monoclinic ordered Cd$_{0.5}$Zn$_{0.5}$S in Cm, no. 8 was studied in r2SCAN meta-GGA, where its rms displacement at 298 K (Cd, a) equals 0.126 Å, its rms displacement at 298 K (Cd, b) equals 0.125 Å, its rms displacement at 298 K (Cd, c) equals 0.121 Å, its rms displacement at 298 K (Zn, a) equals 0.110 Å, its rms displacement at 298 K (Zn, b) equals 0.114 Å and its rms displacement at 298 K (Zn, c) equals 0.114 Å.

Within r²SCAN+rVV10, tetragonal Au$_2$BaTe$_2$ in I4$_1$/amd, no. 141 is found to have a quadrupole coupling size (Au) of 573 MHz and a highest NQR line (Au) of 287 MHz.

A N-for-Se substitution in stannite InZn$_2$CuSe$_4$ was studied in HSE06 hybrid DFT, where its transition level above valence band (0/-1) equals 0.06 eV and its transition level below conduction band (0/-1) equals 1.37 eV.

Within r²SCAN+rVV10 with HSE06 band edges, Bi$_2$O$_3$(010) (P2$_1$/c) covered by Ag(100) (Fm$\bar{3}$m) (remark: this method failed a lab check: a barrier's change between two metals on one substrate) is found to have an electron barrier of 0.74 eV.

Within r²SCAN+rVV10, triclinic AuAg$_2$LiBr$_6$ in P1, no. 1 is found to have a field gradient's asymmetry (Li) of 0.13, a field gradient Vzz (Au) of -5.26 ×10²¹ V/m² and a field gradient's asymmetry (Au) of 0.58.

Within r²SCAN+rVV10 shifted to the HSE06 gap, trigonal NbHgCsCl$_6$ in P312, no. 149 is found to have a direct absorption at 589 nm of 26 per μm.

triclinic Fe(C$_4$H$_4$N$_8$)(SCN)$_2$·2H$_2$O in P$\bar{1}$, no. 2 was studied in r²SCAN+SOC (remark: The undoped crystal's own electrons and holes change the coefficient by 10 μV/K or more up to 10¹⁹ per cm³ at 600 K and up to 10²⁰ at 900 K, and the second set's often at heavier doping and lower temperature too. Those values hang on the gap, and on giving electrons and holes the same relaxation time. r2SCAN usually makes a gap too narrow; The holes are so heavy that they may hop rather than move in bands, which the calculation assumes), where its undoped carriers of each sign (300 K) equals 1.3e+15 per cm³.

RhSbO4 in I41md was studied in r2SCAN meta-GGA, where its hole polaron mass equals 4.3 m_e.

Within r²SCAN+SOC, orthorhombic Rh$_2$FeMn$_3$As$_3$ in Amm2, no. 38 is found to have an orbital moments (spins along a, Fe) of 0.050 μB and an orbital moments (spins along c, Fe) of 0.064 μB.

tetragonal Zn$_2$Co$_9$Y in P4/mbm, no. 127 was studied in r²SCAN+SOC, where its orbital moments (spins along c, Y) equals -0.015 μB and its orbital moments (spins along a, Y) equals -0.022 μB.

Within r²SCAN+rVV10, monoclinic ordered Hg$_{0.5}$Cd$_{0.5}$InI$_2$ in C2/m, no. 12 is found to have a field gradient Vzz (Hg) of 6.17 ×10²¹ V/m², a field gradient's asymmetry (Hg) of 0.52, a quadrupole coupling size (Hg) of 57.8 MHz and a highest NQR line (Hg) of 30.2 MHz.

SiPN3 in P21 was studied in r2SCAN meta-GGA, where its rms displacement at 298 K (Si, a) equals 0.054 Å, its rms displacement at 298 K (Si, b) equals 0.051 Å, its rms displacement at 298 K (Si, c) equals 0.054 Å, its rms displacement at 298 K (P, a) equals 0.051 Å, its rms displacement at 298 K (P, b) equals 0.049 Å and its rms displacement at 298 K (P, c) equals 0.050 Å.

Within r²SCAN+rVV10 with HSE06 band edges, Mn on Sb's site in Sb2TeSe2 in R3m (site 3a at 0 0 0.21, in the growth that favours it most) (remark: further charges may be stable) is found to have a formation energy with Fermi level in mid gap of -0.07 eV.

The inner-shell 2p electrons of Ti atoms in A15 PtTi$_3$ (reference: titanium, in space group 194) was studied in r2SCAN meta-GGA, where its binding energy shift equals -0.12 eV and its screening part of the shift equals 0.17 eV.

Within r²SCAN+SOC, MnCuZn2 in P4/mmm is found to have a magnetic anisotropy constant of -0.74 MJ/m³ and a magnetic anisotropy energy of -0.25 meV per magnetic atom.

Within r²SCAN+rVV10, the 197Au Mössbauer spectrum of tetragonal SnAuBaNaS$_4$ in I$\bar{4}$, no. 82 is found to have a quadrupole splitting (Au) of 3.30 mm/s, a field gradient Vzz (Au) of 31.1 ×10²¹ V/m² and a field gradient's asymmetry (Au) of 0.00.